DFT results

Within SevenNet-0 (machine-learned potential), BaSr3Cl4I4 (I4mm) (remark: doubtful: the cell is unstable against strain in DFT) is found to have a VRH shear modulus G of 9.26 GPa, a Hill-averaged Young's modulus of 24.95 GPa, a single-crystal elastic constant C11 of 51.72 GPa, a single-crystal elastic constant C12 of 14.62 GPa, a single-crystal elastic constant C13 of 15.66 GPa and a single-crystal elastic constant C33 of 49.29 GPa.
AuCdCuSiTe4 (I-4) was studied in N12, where its VRH shear modulus G equals 20.33 GPa, its Hill-averaged Young's modulus equals 53.83 GPa, its largest normal-mode wavenumber at the simulation cell's Brillouin-zone center equals 346.8 cm⁻¹, its alloy formation enthalpy from the I-42m parent compounds Cu2CdSiTe4 and Au2CdSiTe4 equals 0.232 meV/atom, its ν_VRH equals 0.324 and its aggregate compressional wave velocity V_P equals 3.455 km/s.
AlAsGa3PSb2 (Pm) was studied in PET-MAD-S 1.6 (machine-learned potential), where its VRH shear modulus G equals 37.00 GPa, its Hill-averaged Young's modulus equals 92.01 GPa, its largest normal-mode wavenumber at the simulation cell's Brillouin-zone center equals 396.6 cm⁻¹, its alloy formation enthalpy from the Pmm2 parent compounds Ga3AlAsSb3 and Ga3AlAsP3 equals 21.04 meV/atom, its ν_VRH equals 0.243 and its hardness (Vickers, empirical estimate) equals 5.587 GPa.
Within SevenNet-0 (machine-learned potential), MoO5Si (C2/c) is found to have a VRH shear modulus G of 37.18 GPa, a Hill-averaged Young's modulus of 93.35 GPa, a largest normal-mode wavenumber at the simulation cell's Brillouin-zone center of 1065 cm⁻¹, a ν_VRH of 0.255, an aggregate compressional wave velocity V_P of 5.564 km/s and a transverse sound velocity v_t of the polycrystalline aggregate of 3.189 km/s.
Within MACE-MPA-0 (machine-learned potential), BaIn2O6Sr (Fm-3m) is found to have a VRH shear modulus G of 40.62 GPa, a Hill-averaged Young's modulus of 108.4 GPa, a largest normal-mode wavenumber at the simulation cell's Brillouin-zone center of 654.7 cm⁻¹, a ν_VRH of 0.335, an aggregate compressional wave velocity V_P of 5.242 km/s and a transverse sound velocity v_t of the polycrystalline aggregate of 2.612 km/s.
BeSeTe3Zn3 (Amm2) was studied in PET-MAD-S 1.6 (machine-learned potential), where its VRH shear modulus G equals 27.98 GPa, its Hill-averaged Young's modulus equals 71.26 GPa, its ν_VRH equals 0.273, its aggregate compressional wave velocity V_P equals 4.068 km/s, its transverse sound velocity v_t of the polycrystalline aggregate equals 2.272 km/s and its elastic-constant Debye temperature T_D equals 255.7 K.
Within MACE-MPA-0 (machine-learned potential), Ir3Ni2RuSc6 (C2/m) is found to have a VRH shear modulus G of 61.20 GPa, a Hill-averaged Young's modulus of 160.9 GPa, a largest normal-mode wavenumber at the simulation cell's Brillouin-zone center of 259.2 cm⁻¹, an alloy formation enthalpy from the P4/mmm parent compounds Sc2RuIr and Sc2NiIr of -7.324 meV/atom, a ν_VRH of 0.315 and an aggregate compressional wave velocity V_P of 5.027 km/s.
Within SevenNet-0 (machine-learned potential), AgAs2Ca2Cu (P-6m2) is found to have a VRH shear modulus G of 21.97 GPa, a Hill-averaged Young's modulus of 58.85 GPa, a single-crystal elastic constant C11 of 118.9 GPa, a single-crystal elastic constant C12 of 77.86 GPa, a single-crystal elastic constant C13 of 35.97 GPa and a single-crystal elastic constant C33 of 63.93 GPa.
AgCaGa2Ge (I4mm) was studied in MACE-MPA-0 (machine-learned potential), where its VRH shear modulus G equals 18.11 GPa, its Hill-averaged Young's modulus equals 48.79 GPa, its single-crystal elastic constant C11 equals 64.92 GPa, its single-crystal elastic constant C12 equals 38.75 GPa, its single-crystal elastic constant C13 equals 44.88 GPa and its single-crystal elastic constant C33 equals 110.8 GPa.
AuInSn (Pmn21) was studied in MACE-MPA-0 (machine-learned potential), where its VRH shear modulus G equals 8.65 GPa, its Hill-averaged Young's modulus equals 24.51 GPa, its ν_VRH equals 0.417, its aggregate compressional wave velocity V_P equals 2.548 km/s, its transverse sound velocity v_t of the polycrystalline aggregate equals 0.960 km/s and its elastic-constant Debye temperature T_D equals 110.3 K.
CuNb3O8 (C2/c) was studied in MACE-MPA-0 (machine-learned potential), where its VRH shear modulus G equals 41.32 GPa, its Hill-averaged Young's modulus equals 111.2 GPa, its ν_VRH equals 0.346, its aggregate compressional wave velocity V_P equals 5.738 km/s, its transverse sound velocity v_t of the polycrystalline aggregate equals 2.784 km/s and its elastic-constant Debye temperature T_D equals 404.5 K.
Ba3O9SnZr2 (P-3m1) was studied in rigid-ion Morse (force field), where its VRH shear modulus G equals 98.55 GPa, its Hill-averaged Young's modulus equals 247.8 GPa, its single-crystal elastic constant C11 equals 296.4 GPa, its single-crystal elastic constant C12 equals 101.5 GPa, its single-crystal elastic constant C13 equals 111.7 GPa and its single-crystal elastic constant C33 equals 286.7 GPa.